Computed values

At the HSE06 hybrid DFT level, MgIn2TiN4 [P-6m2] shows a computed smallest direct gap of 1.491 eV. According to GGA-PBEsol, InGa₄As₅ [I-4, no. 82] has a computed smallest direct gap of 0.203 eV. Experiment gives Ga0.8In0.2As (alloy, F-43m) a band gap of 1.13 eV (film, 300 K, direct, epitaxial single crystal on (100) GaAs, n = 1e17 to 1e18 cm-3, electroreflectance).